Calculated properties

Task: estimate the LDA result for Rb2BiIO6 (Fm-3m) (remark: doubtful).
Answer: direction-averaged hole mass m_h (harmonic mean) 1.081 m_0